Computed values

Q: What does PBE give for monoclinic diniobium pentoxide [P2/m, no. 10] (remark: doubtful: it includes the strain energy of another functional's geometry)?
A: The energy relative to the I4/mmm structure is -81.51 meV/atom.

Task: estimate the PBE result for Ta2O5 [Pbam] (remark: doubtful: it includes the strain energy of another functional's geometry).
Answer: energy relative to the I4/mmm structure -53.86 meV/atom